Computed values

Crystal  Symmetry  Case  Method  Result  expt.
(H$_{3}$O)$_{2}$KAlF$_{6}$  Pa-3  300 K  r²SCAN  κ$_{ph}$ 1.8 W/m-K; isotopically pure lattice thermal conductivity 1.8 W/m-K; lattice contribution to the thermal conductivity with 100 nm grains 1.6 W/m-K; lattice component of thermal diffusivity 0.79 mm²/s; heat-capacity-weighted anharmonic linewidth-to-frequency ratio in percent 3.6  -
TiNi6Ga  P4/mmm  -  r²SCAN  magnon stiffness constant D 562 meV Å²; micromagnetic exchange stiffness 1.4 pJ/m  -
delta-Al(OH)$_{3}$  -  300 K  r²SCAN  κ$_{L}$,a 16 W/m-K; κ$_{L}$,b 17 W/m-K; κ$_{lat}$ (c axis) 18 W/m-K  Al(OH)3 (gibbsite, P21/c): thermal conductivity 2.6 W/(m K) (polycrystal, 298 K)
CrPd$_{5}$Pt$_{2}$  Pbam  -  r²SCAN  electric field gradient asymmetry η at the chromium nucleus 0.55; EFG tensor eigenvalue V$_{zz}$ for Pt -1.51 ×10²¹ V/m²; electric field gradient asymmetry η at the platinum nucleus 0.64  -
CaRhIrSi$_{2}$  I-4m2  -  r²SCAN  EFG tensor eigenvalue V$_{zz}$ for Ir 3.45 ×10²¹ V/m²; electric field gradient asymmetry η at the iridium nucleus 0.00  -
CuAuF$_{5}$  P-1  -  r²SCAN  abs(C$_{Q}$) for Au 265 MHz; frequency of the uppermost Au NQR line 133 MHz  -
Li$_{2}$BaCd$_{2}$Ge$_{2}$  R-3m  holes  HSE06 + spin-orbit coupling  600 K Seebeck coefficient when doped to 1e+21 carriers per cubic centimeter -3 μV/K  -
In$_{2}$S$_{3}$  P6$_{1}$  -  r²SCAN+rVV10  one-dimensional rms displacement of In atoms at 298 K 0.123 Å; one-dimensional rms displacement of S atoms at 298 K 0.121 Å  -